DFT results

- CdHgZn2S4 (Cm), -1.5% uniaxial strain along [010]: Stillinger-Weber (force field) volume 22 Å³/atom
- AgRbK2OI2 (I4mm, No. 107): r2SCAN meta-GGA electron effective mass 0.39 m_e
- NbVRh4Sn2 (Cmmm, No. 65): WC (remark: not the ground state) magnetic moment 0.2 μB/atom
- Au3Ag (Pmm2, No. 25), under 4.5 GPa pressure: r2SCAN meta-GGA longest distance from Au to its first shell of neighbours 2.906 Å, change in volume -2.972 %
- GeSi3 (Cm, No. 8): HSE06 hybrid DFT calculated band gap 1.1 eV
- SrCa5Ga4As8 (C2, No. 5): PET-MAD-S 1.6 (machine-learned potential) formation energy -1.0 eV/atom
- GeSi5N8 (F-43m), at 6 GPa: DD-r2SCANH calculated band gap 5.6 eV
- BeHg3TeS3 (R3m, No. 160), uniaxial ε_[1-100] = -2.4%, ε⊥ = 0: DFT (PBEsol) calculated smallest direct gap 0.455 eV
- CaInP (P3m1): DFT (PBEsol) elastic constant C13 26.79 GPa, elastic constant C33 62.26 GPa, elastic constant C44 27.25 GPa, Poisson's ratio (Hill average) 0.245, longitudinal speed of sound in a polycrystal 4.485 km/s, transverse speed of sound in a polycrystal 2.607 km/s
- aluminum niobate (P2/c, No. 13): r2SCAN meta-GGA electron effective mass 1.45 m_e
- MgHfN2 (R-3m, No. 166), -1% uniaxial deformation along [0001]: PBEsol on HSE06 bands with spin–orbit coupling electron mobility at 300 K (mean over directions) 288.8 cm²/(V s), electron mobility at 300 K (along the stress) 277.8 cm²/(V s), electron mobility at 300 K (across the stress, on average) 294.3 cm²/(V s), hole mobility at 300 K (mean over directions) 60.27 cm²/(V s), hole mobility at 300 K (along the stress) 77.67 cm²/(V s), hole mobility at 300 K (across the stress, on average) 51.56 cm²/(V s)
- Sc2HfN3 (I4/mmm, No. 139): SevenNet-l3i5 (machine-learned potential) formation energy -2.0 eV/atom